Simulation summary

When uvarovite (Ca₃Cr₂O₁₂Si₃) is calculated with HSE, the modulus of elasticity in shear (isotropic) is 96.1 GPa, the polycrystalline Young's modulus E is 240 GPa, the orientation-averaged Poisson's ratio is 0.249, the elastic stiffness c11 is 309 GPa, the elastic stiffness c12 is 85.0 GPa and the elastic stiffness c13 is 85.0 GPa. Experiment gives Ca3Cr2O12Si3 (Ia-3d) a shear modulus of 92 GPa (uvarovite garnet), a C11 of 304 GPa (uvarovite, garnet, single crystal, 298 K) and a C12 of 91 GPa (uvarovite, garnet, single crystal, 298 K).